Computed values

cubic IrAl (Pm3̄m), Rh diffusing by the vacancy mechanism, on Al's site, paired with a vacancy of Al by r2SCAN → Bader charge of Rh (in the lowest state) -0.17 e, magnetic moment of Rh (in the lowest state) 0.58 μB, relaxation volume (in the lowest state) -4.4 Å³, shortest Rh-Ir distance (in the lowest state) 2.64 Å, shortest Rh-Al distance (in the lowest state) 2.92 Å